Formula	Symmetry	Functional	Result
HfZrCN	P4/mmm, no. 123	GGA-PBE	DOS near EF (about ±0.4 eV) 0.219 states/eV per atom
FeCo2Ni3Pd2	Pm, no. 6	EAM (force field)	K0 154 GPa